Computed values

## gas-phase protolysis Ru(EtCp)(dmpd) + HCOOH → Ru(HCOO)(dmpd) + EtCpH, EtCpH: 1-ethylcyclopentadiene, dmpd: 2,4-dimethylpentadienyl
PW6B95-D3(BJ)//ωB97X-D3(BJ) results
remark: the same calculation in ωB97M-V missed its lab check on activation energies; the saddle lies below the separated products
enthalpy of the singlet transition state relative to the separated reactants at 298 K: 148.9 kJ/mol

## protonolysis reaction CrO2Cl2(g) + N2H4(g) → CrO2(NH2NH)Cl(g) + HCl(g)
PBE0-D3(BJ)//ωB97X-D3(BJ) results
remark: the same calculation in ωB97M-V missed its lab check on activation energies
enthalpy of the singlet transition state relative to the separated reactants at 298 K: 9.6 kJ/mol